DFT results

r2SCAN0 predicts that fluorite-type magnesium fluoride has a calculated band gap of 10.17 eV. Measurements on MgF2 (P42/mnm) find a band gap of 12.2 eV. r2SCAN+rVV10 gives MoK2Br5 (P4/mmm) a density of 3.47 g/cm³ and a cohesive energy of 3.22 eV/atom.